Relaxed structures from a DFT study of these cases:
- MoCl5 adsorbed on a full inhibitor layer of butanethiol (bound by BuSH + OH* → C4H9S* + H2O; 3.8 per nm²) on a disordered RuO2 layer on Ru(0001), with 3.8 OH per nm² (a model of ruthenium's native oxide)
- the reaction [C4H9S]* + MoCl5 → Cl* + [C4H9S]MoCl4 at a full inhibitor layer of butanethiol (bound by BuSH + OH* → C4H9S* + H2O; 3.8 per nm²) on a disordered RuO2 layer on Ru(0001), with 3.8 OH per nm² (a model of ruthenium's native oxide)
- MoCl5 adsorbed on a full inhibitor layer of butanethiol (bound by BuSH + OH* → C4H9S* + H2O; 3.8 per nm²), less one molecule per cell, on a disordered RuO2 layer on Ru(0001), with 3.8 OH per nm² (a model of ruthenium's native oxide)
- the reaction MoCl5 → MoCl4* + Cl* at a full inhibitor layer of butanethiol (bound by BuSH + OH* → C4H9S* + H2O; 3.8 per nm²), less one molecule per cell, on a disordered RuO2 layer on Ru(0001), with 3.8 OH per nm² (a model of ruthenium's native oxide)
- the reaction [C4H9S]* + MoCl5 → Cl* + [C4H9S]MoCl4 at a full inhibitor layer of butanethiol (bound by BuSH + OH* → C4H9S* + H2O; 3.8 per nm²), less one molecule per cell, on a disordered RuO2 layer on Ru(0001), with 3.8 OH per nm² (a model of ruthenium's native oxide)

They can include metastable forms and reference structures, such as a clean host or a free molecule. Learned potentials proposed many of the starting structures, and made any amorphous part.

A slab (C24Cl5H54MoO29Ru91S6, net moment 0.5 μB), relaxed in r2SCAN+rVV10 with the first 25 atoms held:
210
Lattice="13.485 0 0 -6.7425 11.6784 0 0 0 27.5" pbc="T T F"
Ru 1.348 0.779 6
Ru 4.045 0.779 6
Ru 6.742 0.779 6
Ru 9.439 0.779 6
Ru 12.136 0.779 6
Ru 0 3.114 6
Ru 2.697 3.114 6
Ru 5.394 3.114 6
Ru 8.091 3.114 6
Ru 10.788 3.114 6
Ru -1.349 5.45 6
Ru 1.348 5.45 6
Ru 4.045 5.45 6
Ru 6.742 5.45 6
Ru 9.439 5.45 6
Ru -2.697 7.786 6
Ru 0 7.786 6
Ru 2.697 7.786 6
Ru 5.394 7.786 6
Ru 8.091 7.786 6
Ru -4.046 10.121 6
Ru -1.349 10.121 6
Ru 1.348 10.121 6
Ru 4.045 10.121 6
Ru 6.742 10.121 6
Ru 5.387 1.558 8.035
Ru 1.345 3.901 8.031
Ru 6.739 3.871 8.037
Ru 9.422 3.873 8.022
Ru -2.672 6.23 8.011
Ru -0.015 6.244 8.033
Ru 5.391 6.231 8.049
Ru 8.083 6.252 8.024
Ru -4.046 8.549 8.041
Ru -1.343 8.571 8.045
Ru 1.355 8.568 8.034
Ru 6.745 8.561 8.023
Ru -5.37 10.92 8.04
Ru -2.707 10.891 8.041
Ru 0.006 1.541 8.058
Ru 8.091 1.536 8.082
Ru 10.776 1.529 8.087
Ru 2.683 1.564 8.079
Ru -1.36 3.895 8.051
Ru 4.042 3.899 8.061
Ru 2.723 6.239 8.055
Ru 4.07 8.592 8.085
Ru -0.011 10.899 8.072
Ru 2.711 10.888 8.097
Ru 5.387 10.911 8.062
Ru 6.77 5.399 10.05
Ru 9.434 5.433 9.986
Ru 1.34 5.52 10.042
Ru 6.83 10.203 10.038
Ru 6.666 0.763 10.144
Ru 8.115 3.043 10.121
Ru 5.374 3.092 10.109
Ru 10.738 3.091 10.068
Ru -0.023 3.172 10.064
Ru -2.694 7.729 10.079
Ru -0.01 7.793 10.112
Ru 2.762 7.792 10.12
Ru 8.157 7.783 10.145
Ru 1.242 10.025 10.144
Ru -3.984 10.056 10.111
Ru 1.315 0.827 10.178
Ru 12.169 0.84 10.173
Ru 4.043 0.87 10.157
Ru 9.407 0.856 10.246
Ru 2.601 3.158 10.152
Ru -1.296 5.452 10.182
Ru 4.086 5.474 10.152
Ru 5.413 7.708 10.17
Ru -1.317 10.118 10.167
Ru 4.243 10.074 10.284
O 2.58 10.734 11.403
O -0.672 4.213 11.714
O -2.765 9.812 11.838
O 8.798 2.145 11.873
O 9.462 5.099 11.865
O 4.043 1.36 12.049
O 6.794 5.11 11.983
O 1.208 5.945 12.04
O 6.511 0.606 12.105
O 12.073 1.181 12.121
O 2.228 3.404 12.116
O 5.542 7.507 12.144
O 2.953 7.928 12.091
O 1.339 0.993 12.225
O 8.404 7.612 12.202
Ru 6.82 8.955 12.226
O 5.088 10.01 12.199
O 4.121 5.322 12.347
Ru 4.119 3.302 12.353
Ru 6.54 11.401 12.405
Ru -3.875 11.509 12.36
Ru -0.269 7.365 12.618
Ru -3.016 7.934 12.629
Ru 1.649 9.306 12.646
Ru -2.206 5.385 12.672
Ru -0.857 10.449 12.802
Ru 7.038 2.339 12.904
O -5.365 10.244 12.88
O 10.87 3.552 13.203
Ru 0.824 4.404 13.194
Ru 8.184 5.778 13.157
Ru 5.756 6.075 13.379
Ru 2.643 6.389 13.368
O -1.415 8.596 13.514
O 5.463 3.159 13.599
O -0.606 5.732 13.742
O 8.075 3.929 13.815
O -3.427 6.395 13.806
O 1.22 7.773 13.812
O 0.68 10.418 13.796
Ru 11.825 1.992 14.017
Ru 9.408 2.482 13.987
O -0.041 2.965 14.015
O 10.283 0.799 14.054
S -2.508 11.369 14.275
H 4.459 10.318 14.472
O 7.201 6.575 14.564
H -3.694 9.305 14.645
S 13.053 0.099 14.749
S 4.334 7.256 14.803
S 2.313 4.664 14.912
S 7.516 1.427 14.95
C -3.137 9.995 15.294
C 5.14 10.499 15.304
H -2.031 4.899 15.351
H 5.759 9.606 15.43
H 2.474 10.998 15.619
H -0.141 6.399 15.732
H -2.265 9.462 15.677
H 6.887 3.57 15.842
H 4.812 2.221 16.048
S 10.676 2.709 15.959
H 8.969 5.05 16.035
H -4.806 11.164 15.989
H 1.327 7.247 16.126
C 6.927 2.556 16.247
C -2.456 4.469 16.255
H 2.786 9.427 16.316
C 1.421 5.12 16.45
H 4.261 5.435 16.404
C 4.619 6.466 16.434
H 8.216 8.727 16.359
C -4.045 10.496 16.403
C 0.671 6.437 16.459
H 5.711 6.439 16.505
C 2.901 10.502 16.494
H 0.759 4.264 16.619
C 4.38 10.867 16.581
C 9.797 5.226 16.731
H -3.466 6.296 16.654
H 11.202 0.26 16.775
C 5.593 2.087 16.804
H 5.643 1.013 17.018
H 7.706 2.517 17.017
H -1.678 4.45 17.026
H -1.643 7.82 17.114
C -4.729 9.324 17.106
H -3.465 11.085 17.122
H 2.183 5.077 17.235
H -0.235 8.859 17.327
H 2.962 7.417 17.446
H 4.845 10.392 17.448
H -3.967 8.661 17.533
C 4.034 7.257 17.591
H 4.494 8.25 17.611
H 1.072 10.746 17.641
Cl 0.111 1.815 17.726
C 2.146 10.914 17.749
C 0.105 6.778 17.835
C -0.78 8.014 17.757
H 7.053 10.478 17.784
H 3.085 2.508 17.932
H 5.184 3.908 17.875
H 7.261 5.23 17.877
H 9.045 0.298 17.961
C 5.225 2.833 18.081
C 9.377 4.887 18.154
H -0.466 5.934 18.232
C 7.8 9.796 18.192
H 9.28 3.801 18.268
H 8.146 6.649 18.436
C 8.069 5.563 18.534
H 0.92 6.934 18.549
H 2.491 10.362 18.627
C 3.896 2.364 18.651
H -1.15 8.312 18.74
H 7.272 8.962 18.661
H 6.021 2.699 18.822
H 10.173 5.186 18.845
H 3.932 1.3 18.899
H 3.743 5.603 18.946
C 4.263 6.568 18.934
H -5.158 10.337 18.982
H 5.33 6.346 19.051
H 3.628 2.906 19.558
H 7.779 5.336 19.561
Cl 0.962 4.079 19.913
Cl 12.049 0.027 19.987
Mo -0.219 2.033 19.959
H 2.715 7.645 20.005
C 3.782 7.426 20.096
H 4.316 8.379 20.127
Cl 11.442 3.135 20.683
H 3.933 6.921 21.05
Cl 1.308 1.17 21.357

A slab (C24Cl5H54MoO29Ru91S6, net moment 1.5 μB), relaxed in r2SCAN+rVV10 with the first 25 atoms held:
210
Lattice="13.485 0 0 -6.7425 11.6784 0 0 0 27.5" pbc="T T F"
Ru 1.348 0.779 6
Ru 4.045 0.779 6
Ru 6.742 0.779 6
Ru 9.439 0.779 6
Ru 12.136 0.779 6
Ru 0 3.114 6
Ru 2.697 3.114 6
Ru 5.394 3.114 6
Ru 8.091 3.114 6
Ru 10.788 3.114 6
Ru -1.349 5.45 6
Ru 1.348 5.45 6
Ru 4.045 5.45 6
Ru 6.742 5.45 6
Ru 9.439 5.45 6
Ru -2.697 7.786 6
Ru 0 7.786 6
Ru 2.697 7.786 6
Ru 5.394 7.786 6
Ru 8.091 7.786 6
Ru -4.046 10.121 6
Ru -1.349 10.121 6
Ru 1.348 10.121 6
Ru 4.045 10.121 6
Ru 6.742 10.121 6
Ru 5.388 1.559 8.036
Ru 1.345 3.9 8.03
Ru 6.74 3.872 8.039
Ru 9.422 3.872 8.023
Ru -2.674 6.23 8.01
Ru -0.015 6.245 8.03
Ru 8.082 6.25 8.025
Ru -4.047 8.551 8.043
Ru -1.344 8.572 8.045
Ru 1.354 8.569 8.031
Ru 6.745 8.561 8.024
Ru -5.371 10.92 8.04
Ru -2.708 10.892 8.043
Ru 0.005 1.541 8.059
Ru 8.091 1.537 8.084
Ru 10.777 1.529 8.088
Ru 2.683 1.565 8.078
Ru -1.36 3.894 8.051
Ru 4.043 3.899 8.06
Ru 2.723 6.237 8.051
Ru 5.392 6.23 8.05
Ru 4.072 8.593 8.082
Ru -0.012 10.901 8.073
Ru 2.712 10.888 8.097
Ru 5.388 10.911 8.063
Ru 9.432 5.433 9.988
Ru 1.34 5.52 10.037
Ru 6.829 10.207 10.042
Ru 6.665 0.763 10.146
Ru 8.116 3.04 10.126
Ru 5.372 3.093 10.11
Ru 10.741 3.091 10.071
Ru -0.022 3.171 10.065
Ru 6.77 5.401 10.057
Ru -2.696 7.729 10.079
Ru -0.012 7.794 10.107
Ru 2.759 7.794 10.107
Ru 8.155 7.779 10.145
Ru 1.242 10.025 10.143
Ru -3.988 10.055 10.113
Ru 1.315 0.828 10.175
Ru 12.17 0.836 10.177
Ru 4.045 0.872 10.152
Ru 9.407 0.856 10.247
Ru 2.605 3.16 10.153
Ru -1.297 5.454 10.176
Ru 4.086 5.474 10.151
Ru 5.41 7.707 10.171
Ru -1.32 10.118 10.166
Ru 4.244 10.073 10.285
O 2.58 10.735 11.403
O -0.677 4.223 11.707
O -2.78 9.827 11.846
O 8.799 2.131 11.876
O 9.461 5.104 11.866
O 4.037 1.358 12.049
O 6.782 5.117 11.994
O 1.206 5.95 12.031
O 6.503 0.605 12.111
O 12.057 1.164 12.127
O 2.233 3.408 12.112
O 5.541 7.504 12.145
O 2.942 7.945 12.07
O 1.338 0.986 12.222
O 8.396 7.609 12.203
Ru 6.815 8.954 12.229
O 5.083 10.007 12.21
O 4.119 5.323 12.342
Ru 4.122 3.302 12.357
Ru 6.535 11.392 12.411
Ru -3.871 11.517 12.38
Ru -0.269 7.369 12.61
Ru -3.023 7.941 12.628
Ru 1.646 9.32 12.647
Ru -2.205 5.395 12.666
Ru -0.859 10.459 12.812
Ru 7.043 2.333 12.913
O -5.368 10.238 12.885
O 10.872 3.547 13.179
Ru 0.828 4.413 13.183
Ru 8.18 5.777 13.161
Ru 2.646 6.41 13.349
Ru 5.749 6.08 13.4
O -1.413 8.597 13.503
O 5.461 3.14 13.602
O -0.6 5.739 13.738
O 8.084 3.922 13.804
O -3.429 6.401 13.802
O 1.219 7.779 13.805
O 0.673 10.418 13.809
Ru 11.832 2.008 14.018
Ru 9.422 2.481 13.991
O -0.031 2.968 13.988
O 10.299 0.804 14.115
S -2.522 11.334 14.309
O 7.202 6.571 14.575
H -3.662 9.226 14.583
H 4.477 10.371 14.575
S 4.306 7.332 14.749
S 13.096 0.138 14.756
S 2.311 4.685 14.9
S 7.524 1.44 14.977
H -2.201 4.985 15.24
C -3.124 9.901 15.265
C 5.197 10.558 15.371
H 5.808 9.658 15.489
H -2.24 9.374 15.628
H 6.994 3.621 15.816
H -0.148 6.494 15.805
H 2.548 10.745 15.8
S 10.697 2.768 15.947
H 4.846 2.397 16.008
H -4.861 10.933 15.977
C 6.967 2.616 16.244
C -2.479 4.539 16.188
H 8.912 5.055 16.235
H 1.364 7.271 16.177
C 1.376 5.116 16.419
H 4.304 5.584 16.409
C 4.269 6.675 16.45
H 8.301 8.491 16.381
C -4.048 10.325 16.385
H 0.656 4.297 16.51
C 0.694 6.468 16.5
H 11.225 0.384 16.746
H -3.483 6.317 16.746
C 3.055 10.472 16.731
C 4.497 10.973 16.666
C 5.592 2.273 16.798
C 9.817 5.24 16.826
H 3.04 9.376 16.783
H -1.61 4.559 16.853
H 3.298 6.971 16.851
H 7.736 2.551 17.02
H 6.338 6.769 17.009
H 5.557 1.223 17.112
Cl 1.604 1.792 17.126
C -4.636 9.113 17.102
H -3.511 10.958 17.098
H 2.103 4.981 17.227
H 5.499 8.301 17.155
C 5.393 7.224 17.315
H -1.572 7.838 17.365
H -3.823 8.491 17.492
H -0.144 8.857 17.545
H 5.062 10.625 17.537
H 5.441 4.215 17.7
H 9.07 0.483 17.866
C 0.207 6.748 17.921
H 7.154 10.21 17.88
H 1.265 10.751 17.937
C 2.309 11.068 17.917
C 5.264 3.172 17.99
C -0.669 7.992 17.963
H 4.197 3.084 18.209
C 7.943 9.545 18.244
C 9.599 4.862 18.286
H -0.347 5.884 18.304
H 9.484 3.776 18.378
H 7.479 5.288 18.35
H 1.068 6.865 18.589
H 7.464 8.694 18.732
H 8.501 6.651 18.806
C 5.099 6.972 18.8
H 3.168 7.992 18.835
Cl -0.809 3.086 18.872
H 10.5 5.109 18.857
C 8.393 5.566 18.881
H 4.721 5.951 18.932
H 2.767 10.781 18.867
H -0.978 8.241 18.979
H -4.98 10.095 19
H 7.136 2.958 19.097
C 6.06 2.843 19.246
Mo 1.222 1.955 19.346
H 6.035 7.018 19.362
C 4.112 7.973 19.386
H 4.529 8.983 19.357
H 5.866 1.816 19.558
Cl 3.2 0.757 19.776
H 8.255 5.313 19.934
H 5.774 3.497 20.072
Cl 2.056 3.811 20.313
H 3.878 7.737 20.425
Cl 0.029 0.415 20.479

A slab (C24H54O29Ru91S6, net moment 3.1 μB), relaxed in r2SCAN+rVV10 with the first 25 atoms held:
204
Lattice="13.485 0 0 -6.7425 11.6784 0 0 0 30" pbc="T T F"
Ru 1.348 0.779 6
Ru 4.045 0.779 6
Ru 6.742 0.779 6
Ru 9.439 0.779 6
Ru 12.136 0.779 6
Ru 0 3.114 6
Ru 2.697 3.114 6
Ru 5.394 3.114 6
Ru 8.091 3.114 6
Ru 10.788 3.114 6
Ru -1.349 5.45 6
Ru 1.348 5.45 6
Ru 4.045 5.45 6
Ru 6.742 5.45 6
Ru 9.439 5.45 6
Ru -2.697 7.786 6
Ru 0 7.786 6
Ru 2.697 7.786 6
Ru 5.394 7.786 6
Ru 8.091 7.786 6
Ru -4.046 10.121 6
Ru -1.349 10.121 6
Ru 1.348 10.121 6
Ru 4.045 10.121 6
Ru 6.742 10.121 6
Ru 5.388 1.56 8.035
Ru 1.344 3.901 8.029
Ru 6.741 3.872 8.04
Ru 9.422 3.872 8.024
Ru -2.674 6.23 8.011
Ru -0.016 6.245 8.032
Ru 5.392 6.23 8.049
Ru 8.083 6.251 8.025
Ru -4.048 8.551 8.042
Ru -1.344 8.571 8.045
Ru 1.353 8.568 8.033
Ru 6.745 8.561 8.024
Ru -5.371 10.92 8.041
Ru -2.708 10.892 8.042
Ru 0.006 1.54 8.06
Ru 8.092 1.537 8.084
Ru 10.777 1.529 8.09
Ru 2.683 1.564 8.076
Ru -1.361 3.894 8.052
Ru 4.043 3.9 8.059
Ru 2.723 6.238 8.052
Ru 4.071 8.593 8.082
Ru -0.011 10.901 8.072
Ru 2.713 10.888 8.099
Ru 5.389 10.912 8.064
Ru 9.432 5.434 9.988
Ru 1.339 5.522 10.038
Ru 6.83 10.213 10.045
Ru 6.665 0.764 10.144
Ru 4.045 0.873 10.147
Ru 8.116 3.041 10.129
Ru 5.374 3.094 10.11
Ru 10.741 3.09 10.073
Ru -0.024 3.173 10.064
Ru 2.604 3.162 10.145
Ru 6.769 5.402 10.055
Ru -2.697 7.73 10.078
Ru -0.016 7.794 10.113
Ru 2.759 7.794 10.109
Ru 8.155 7.78 10.144
Ru 1.242 10.024 10.143
Ru -3.983 10.051 10.114
Ru 1.316 0.83 10.178
Ru 12.172 0.837 10.181
Ru 9.407 0.854 10.248
Ru -1.299 5.45 10.173
Ru 4.086 5.475 10.15
Ru 5.409 7.708 10.167
Ru -1.318 10.121 10.159
Ru 4.244 10.072 10.287
O 2.577 10.731 11.407
O -0.67 4.226 11.717
O 8.793 2.123 11.887
O 9.459 5.11 11.867
O -2.786 9.82 11.851
O 4.034 1.364 12.043
O 6.783 5.121 11.994
O 1.197 5.96 12.034
O 6.496 0.6 12.105
O 12.068 1.163 12.135
O 2.229 3.411 12.099
O 5.538 7.508 12.139
O 2.932 7.942 12.078
O 1.341 0.992 12.223
O 8.399 7.609 12.206
Ru 6.818 8.953 12.229
O 5.088 10.009 12.21
O 4.121 5.329 12.339
Ru 4.119 3.308 12.351
Ru 6.544 11.39 12.411
Ru -3.87 11.52 12.371
Ru -0.279 7.372 12.627
Ru -3.024 7.938 12.631
Ru -2.205 5.396 12.668
Ru 1.637 9.319 12.652
Ru -0.869 10.455 12.813
Ru 7.026 2.334 12.901
O -5.361 10.238 12.89
O 10.864 3.532 13.146
Ru 0.825 4.412 13.173
Ru 8.181 5.78 13.163
Ru 2.64 6.408 13.347
Ru 5.753 6.085 13.394
O -1.428 8.604 13.526
O 5.451 3.151 13.605
O -0.604 5.734 13.749
O 8.073 3.924 13.806
O -3.431 6.399 13.81
O 1.211 7.781 13.824
O 0.666 10.42 13.813
Ru 11.822 2.008 14.002
Ru 9.409 2.48 13.975
O -0.036 2.966 13.995
O 10.294 0.803 14.109
S -2.51 11.378 14.296
H 4.489 10.359 14.482
O 7.2 6.563 14.587
S 4.307 7.339 14.733
H -3.731 9.335 14.682
S 13.086 0.136 14.775
S 2.366 4.63 14.859
S 7.511 1.429 14.957
H -2.199 4.992 15.258
C -3.14 10.006 15.319
C 5.163 10.542 15.318
H 5.77 9.643 15.453
H 2.496 10.588 15.613
H -2.274 9.447 15.68
H 6.929 3.601 15.803
H -0.125 6.269 15.809
H 4.821 2.328 15.915
S 10.678 2.769 15.941
H -4.762 11.213 16.046
C 6.919 2.593 16.225
C -2.505 4.542 16.196
H 8.884 5.024 16.184
H 1.338 7.114 16.203
C 1.463 4.967 16.417
H 4.385 5.595 16.392
C 4.293 6.683 16.433
C -4.006 10.533 16.45
H 0.79 4.107 16.508
C 0.705 6.278 16.516
H 8.195 8.808 16.472
H 11.042 0.332 16.631
H 2.994 9.257 16.643
C 2.965 10.351 16.573
C 4.381 10.924 16.573
C 5.538 2.198 16.728
H -3.559 6.318 16.709
C 9.768 5.237 16.795
H 3.309 6.926 16.838
H -1.652 4.578 16.881
H 5.531 1.133 16.991
H 7.671 2.539 17.019
H 6.357 6.89 16.975
H 5.437 8.374 17.125
H -3.391 11.117 17.145
H 2.217 4.878 17.205
C -4.699 9.392 17.189
C 5.392 7.293 17.292
H -1.618 7.552 17.331
H 4.921 10.613 17.475
H 8.838 0.342 17.633
H -0.245 8.623 17.591
H -3.946 8.706 17.594
H 1.089 10.57 17.647
H 5.25 4.088 17.711
C 2.12 10.928 17.7
C 5.116 3.025 17.942
C 0.188 6.528 17.93
H 7.145 10.599 17.918
C -0.748 7.729 17.968
H 4.044 2.88 18.108
H 9.425 3.775 18.341
C 9.519 4.864 18.251
H 7.387 5.224 18.256
H -0.336 5.639 18.301
C -5.592 9.905 18.31
H 1.032 6.683 18.613
H 8.35 6.624 18.718
H 2.519 10.667 18.684
H 10.397 5.143 18.846
C 8.276 5.537 18.809
C 5.134 7.038 18.78
H 3.117 7.875 18.815
H 7.365 9.091 18.811
H 4.856 5.988 18.93
H -1.104 7.94 18.979
H 6.952 2.828 19.103
H -5.01 10.44 19.064
C 5.877 2.678 19.217
H 6.064 7.182 19.335
H 4.381 8.996 19.305
C 4.061 7.952 19.359
H 5.716 1.633 19.491
H 8.117 5.295 19.862
H 5.552 3.299 20.055
H 3.857 7.717 20.405

A slab (C24H54O29Ru91S6, net moment 3.2 μB), relaxed in r2SCAN+rVV10 with the first 25 atoms held:
204
Lattice="13.485 0 0 -6.7425 11.6784 0 0 0 30" pbc="T T F"
Ru 1.348 0.779 6
Ru 4.045 0.779 6
Ru 6.742 0.779 6
Ru 9.439 0.779 6
Ru 12.136 0.779 6
Ru 0 3.114 6
Ru 2.697 3.114 6
Ru 5.394 3.114 6
Ru 8.091 3.114 6
Ru 10.788 3.114 6
Ru -1.349 5.45 6
Ru 1.348 5.45 6
Ru 4.045 5.45 6
Ru 6.742 5.45 6
Ru 9.439 5.45 6
Ru -2.697 7.786 6
Ru 0 7.786 6
Ru 2.697 7.786 6
Ru 5.394 7.786 6
Ru 8.091 7.786 6
Ru -4.046 10.121 6
Ru -1.349 10.121 6
Ru 1.348 10.121 6
Ru 4.045 10.121 6
Ru 6.742 10.121 6
Ru 5.39 1.559 8.033
Ru 1.344 3.902 8.031
Ru 6.742 3.871 8.04
Ru 9.421 3.873 8.023
Ru -2.674 6.229 8.011
Ru -0.016 6.245 8.034
Ru 5.392 6.229 8.048
Ru 8.083 6.25 8.024
Ru -4.047 8.549 8.04
Ru -1.344 8.572 8.046
Ru 1.352 8.568 8.034
Ru 6.745 8.562 8.024
Ru -5.372 10.92 8.038
Ru -2.707 10.891 8.042
Ru 0.005 1.542 8.062
Ru 8.092 1.537 8.085
Ru 10.777 1.528 8.089
Ru 2.683 1.565 8.077
Ru -1.36 3.894 8.052
Ru 4.044 3.899 8.058
Ru 2.723 6.238 8.052
Ru 4.07 8.594 8.08
Ru -0.011 10.901 8.072
Ru 2.713 10.888 8.099
Ru 5.389 10.914 8.064
Ru 9.433 5.433 9.989
Ru 1.339 5.523 10.041
Ru 6.83 10.221 10.044
Ru 6.667 0.764 10.145
Ru 4.048 0.873 10.147
Ru 8.119 3.039 10.132
Ru 5.374 3.093 10.108
Ru 10.739 3.091 10.068
Ru -0.024 3.176 10.066
Ru 2.606 3.164 10.149
Ru 6.769 5.402 10.055
Ru -2.697 7.729 10.077
Ru -0.017 7.793 10.114
Ru 2.759 7.795 10.108
Ru 8.155 7.779 10.142
Ru 1.241 10.024 10.142
Ru -3.989 10.051 10.11
Ru 1.315 0.832 10.176
Ru 12.175 0.841 10.189
Ru 9.409 0.854 10.249
Ru -1.299 5.449 10.179
Ru 4.087 5.474 10.15
Ru 5.407 7.708 10.16
Ru -1.317 10.12 10.165
Ru 4.243 10.074 10.286
O 2.576 10.733 11.407
O -0.67 4.221 11.727
O -2.783 9.817 11.841
O 8.823 2.132 11.89
O 9.473 5.092 11.869
O 4.036 1.365 12.038
O 6.782 5.114 11.994
O 1.2 5.963 12.038
O 6.505 0.596 12.106
O 12.068 1.178 12.149
O 2.232 3.417 12.102
O 5.533 7.512 12.128
O 2.933 7.947 12.078
O 1.342 1.001 12.214
O 8.398 7.607 12.201
Ru 6.814 8.954 12.224
O 5.086 10.013 12.212
O 4.126 5.332 12.342
Ru 4.124 3.309 12.351
Ru 6.54 11.397 12.401
Ru -3.874 11.517 12.353
Ru -0.277 7.375 12.633
Ru -3.026 7.937 12.627
Ru -2.198 5.398 12.679
Ru 1.635 9.324 12.652
Ru -0.873 10.451 12.819
Ru 7.05 2.323 12.901
O -5.363 10.243 12.871
Ru 0.832 4.416 13.18
Ru 8.188 5.772 13.154
O 10.882 3.575 13.253
Ru 2.647 6.413 13.349
Ru 5.761 6.099 13.388
O -1.436 8.604 13.532
O 5.461 3.118 13.593
O 8.078 3.918 13.813
O -0.597 5.74 13.761
O -3.431 6.404 13.808
O 1.215 7.786 13.824
O 0.662 10.416 13.816
Ru 11.837 2.015 14.035
Ru 9.428 2.484 14.019
O -0.016 2.972 14.014
O 10.316 0.804 14.157
S -2.539 11.382 14.284
O 7.212 6.572 14.572
H 4.591 10.321 14.555
S 4.319 7.346 14.747
S 13.159 0.164 14.765
S 2.378 4.637 14.863
H -4.09 9.63 14.861
S 7.526 1.423 14.961
H -2.095 4.964 15.372
C -3.222 10.07 15.363
C 5.304 10.528 15.351
H -2.456 9.302 15.48
H 5.955 9.653 15.461
H 6.821 3.569 15.803
H -0.057 6.36 15.798
H 4.816 2.085 15.87
H 8.91 5.03 15.938
S 10.695 2.747 15.997
C 6.87 2.562 16.225
H 1.445 7.145 16.176
C -2.521 4.529 16.273
H 4.511 5.548 16.332
C 1.476 5 16.416
C 4.396 6.63 16.425
H 0.765 4.17 16.499
C 0.776 6.344 16.503
H -4.302 11.52 16.539
H 3.881 11.666 16.475
H -3.62 6.321 16.617
C 5.516 2.058 16.707
C 9.68 5.242 16.683
H 6.482 7.051 16.741
C -3.615 10.681 16.7
C 4.591 10.853 16.652
H 3.434 6.835 16.901
H 3.982 9.976 16.912
H 5.616 1.007 17
H 7.618 2.55 17.022
H -1.761 4.574 17.058
H 2.22 4.878 17.21
C 5.526 7.242 17.238
H -5.221 9.338 17.21
H -2.721 11.091 17.181
H -1.485 7.728 17.281
H 5.398 8.328 17.274
H -0.075 8.751 17.536
H 12.804 0.441 17.57
H 4.83 3.899 17.581
C -4.263 9.663 17.634
H -3.634 8.768 17.691
C 5.511 11.203 17.812
C 4.945 2.852 17.879
C 0.273 6.643 17.911
C -0.613 7.883 17.924
H 6.267 10.418 17.929
H 3.934 2.48 18.076
C 9.174 4.893 18.08
H 9.132 3.804 18.196
H 8.143 5.248 18.172
H -0.289 5.785 18.298
H 5.769 5.627 18.646
H 1.123 6.777 18.591
C 5.551 6.7 18.664
H -0.971 8.12 18.928
H 10.747 0.505 19.018
H 6.766 3.205 19.026
C -4.463 10.242 19.029
H -5.085 11.14 18.994
H -3.418 6.58 19.109
H 4.555 6.802 19.113
H 7.574 7.349 19.084
C 4.749 11.389 19.116
C 5.774 2.767 19.155
H -2.444 5.113 19.183
C 10.016 5.491 19.201
H 4.218 10.473 19.392
H 5.908 1.726 19.461
C 6.577 7.422 19.525
H -3.502 10.522 19.468
H 6.332 8.484 19.609
H -4.942 9.529 19.701
H 5.414 11.65 19.941
H 5.289 3.296 19.978
H 9.6 5.256 20.182
H 6.625 7.006 20.533
